When nitrogen incorporated on the oxygen sublattice in Ba4PtTi2O10 (barium platinum titanium oxide) [Cmce] (16g (0.23, 0.11, 0.96), in the defect's most favourable growth limit) is calculated with r²SCAN with HSE06 band edges, the formation energy with Fermi level at valence band top (charge +1) is 2.70 eV, the formation energy with Fermi level at valence band top (charge 0) is 3.77 eV and the formation energy with Fermi level at valence band top (charge -1) is 5.52 eV. We ran HSE06 hybrid DFT on La on Sr's site in SrCaTeSe [R3m] and found that its transition level above valence band (+1/0) is 2.37 eV and its transition level below conduction band (+1/0) is 0.04 eV. When P on Si's site in Cu2SiS3 [Cmc21] (in the growth that favours it most) is calculated with r²SCAN with HSE06 band edges, the formation energy with Fermi level at valence band top (charge +1) is 1.43 eV, the formation energy with Fermi level at valence band top (charge 0) is 2.20 eV and the formation energy with Fermi level at valence band top (charge -1) is 3.07 eV. When the (10-10) face of Sr4Zn3F14 (strontium zinc fluoride) [P-62m] (Zn termination above 2 F, from the bulk band edges) is calculated with HSE06 hybrid DFT, the ionization potential is 8.80 eV.